* Tl2MgNiAl10F36 (P-1), (110) surface: DFT-r2SCAN surface energy per unit area 0.90 J/m2
* cubic Nb6RhAl(312) surface (#200): DFT-r2SCAN surface energy per unit area 2.49 J/m2
* monoclinic HgS2(100) surface (#15): DFT-r2SCAN surface energy per unit area 0.09 J/m2
* (As2)(S6)2(As4O6)2 (R-3m), (01-18) surface: r2SCAN+rVV10 surface energy per unit area 0.10 J/m2
* tetragonal PtHg2(111) surface (#123): DFT-PBEsol surface energy per unit area 0.80 J/m2
* hexagonal YZnGe(11-28) surface (#194): DFT-r2SCAN surface energy per unit area 1.30 J/m2
* tetragonal GePoO4(103) surface (#88): DFT-r2SCAN surface energy per unit area 0.76 J/m2
* cubic TiFeRuSi(110) surface (#216), nonmagnetic calculation: DFT-r2SCAN surface energy per unit area 2.78 J/m2
* orthorhombic Cu2ZnS6(010) surface (#58): r2SCAN+rVV10 surface energy per unit area 0.47 J/m2
* rhombohedral SiB4CP4(01-15) surface (#160): DFT-r2SCAN (remark: may be polar) surface energy per unit area 2.55 J/m2
* Pd4H3 (Cmmm), (021) surface: DFT-PBEsol surface energy per unit area 1.01 J/m2
* ScHf3Be4Ge4 (P-6m2), (11-21) surface: DFT-PBEsol surface energy per unit area 1.99 J/m2
* tetragonal Tl2Ga4Te9(111) surface (#83): DFT-r2SCAN surface energy per unit area 0.22 J/m2
* MnTi2O5 (Cmcm), (110) surface: r2SCAN+U surface energy per unit area 0.85 J/m2
* Ca3WO6 (P21/c), (112) surface: r2SCAN+U surface energy per unit area 1.19 J/m2
* monoclinic DyS2(10-2) surface (#14): r2SCAN+rVV10 surface energy per unit area 0.89 J/m2